First-principles data

- Mg2Ni9Th in R-3m, elements: metals: r2SCAN formation energy of the most stable exchange antisite pair 1.01 eV
- Mo3Si4 in I4/mmm, elements: metals: r2SCAN formation energy of the most stable exchange antisite pair 3.81 eV
- OsP4Si2 in Pc, elements: metals: r2SCAN formation energy of the most stable exchange antisite pair 4.00 eV
- Fe3Co4Al in P4/mmm: r2SCAN formation energy of the most stable exchange antisite pair -0.06 eV
- Pt3W in C2/m, elements: metals: r2SCAN formation energy of the most stable exchange antisite pair 1.13 eV
- SrIrAl4 in Pmma, elements: metals: r2SCAN formation energy of the most stable exchange antisite pair 2.24 eV
- Ba4Bi4Ti in P-43n, elements: metals: r²SCAN+rVV10 formation energy of the most stable exchange antisite pair 3.58 eV
- SrZn11 in I41/amd, elements: metals: r2SCAN formation energy of the most stable exchange antisite pair 3.59 eV